Simulation summary

- vacuum-separated Hf0.5Zr0.5O2 (-111) slab containing 6 cation layers and constructed from the monoclinic structure (space group P21/c), Hf and Zr in alternate planes, with 2 H2O taken up on each face, doped with 1 Sr for Hf and 1 O vacancy per 44 Å² cell, dopants in the outermost cation layer at the face with the higher vacuum level before doping: one-shot HSE06 on r²SCAN+rVV10 orbitals and geometries (remark: the same calculation in r2SCAN+rVV10 missed its lab check) segregation energy relative to the film centre, negative if favourable -2.072 eV per Sr